DFT results

Task: estimate the a tunnelling model on HSE06 + spin-orbit coupling result for sample 11 of silicon contacted by amorphous Ti0.50Si0.50 with the Si atom at site 1 of plane 2 (adjacent to 1 Ti and 4 Si) replaced by B.
Answer: log10 of the specific contact resistivity in Ω·cm² -8.62